According to r²SCAN, BaNd2ZnS5 (space group I4/mcm) has a mass that the first step takes up as O2 of 4.9 %.
At the r²SCAN level, Bi₂SnS₅ (space group Pbam, orthorhombic) shows a mass that the first step takes up as O2 of 4.6 %.
According to r²SCAN+rVV10, Bi₂CdSe₄ (space group C2/m, monoclinic) has a mass that the first step takes up as O2 of 3.8 %.
At the r²SCAN level, Pd₃Se₂S₄ (space group C2/c, monoclinic) shows a mass that the first step takes up as O2 of 10.6 %.
According to r²SCAN, Li₈IrO₆ (space group R3̄, rhombohedral) has a mass that the first step takes up as O2 of 14.0 % and a mass that the first step takes up as CO2 of 38.4 %.
At the r²SCAN level, ZnCo2S4 (space group C2/m) shows a mass that the first step takes up as O2 of 20.5 %.
At the r²SCAN+D4 level, P4S6 (space group P21/m) shows a mass that the first step takes up as O2 of 7.2 %.
At the r²SCAN+rVV10 level, AgAuSe₃ (space group P2₁/m, monoclinic) shows a mass that the first step takes up as O2 of 5.9 %.
At the GGA-PBE level, RbGa₃S₅ (space group I2₁2₁2₁, orthorhombic) (species: O2, start: crystal) shows a mass that the first step takes up as O2 of 22.9 %.
According to r²SCAN, As₂P₂Te (space group P2₁2₁2₁, orthorhombic) has a mass that the first step takes up as O2 of 23.6 %.
According to r²SCAN, Ho₂NiPt₇ (space group Pmm2, orthorhombic) has a mass that the first step takes up as O2 of 0.5 %.
According to r²SCAN+rVV10, Tl₂SnS₃ (space group C2/m, monoclinic) has a mass that the first step takes up as O2 of 15.4 %.
At the r²SCAN+rVV10 level, K₂SbAs₃Te₂ (space group P1, triclinic) shows a mass that the first step takes up as O2 of 4.7 %.
According to r²SCAN, Ni₃Se₂S₄ (space group P2₁/c, monoclinic) has a mass that the first step takes up as O2 of 27.7 %.
According to r²SCAN+rVV10, Rb₂AsTe₂ (space group P1̄, triclinic) has a mass that the first step takes up as O2 of 3.8 %.
According to r²SCAN, Er₂AlGe₂ (space group Immm, orthorhombic) has a mass that the first step takes up as O2 of 3.4 %.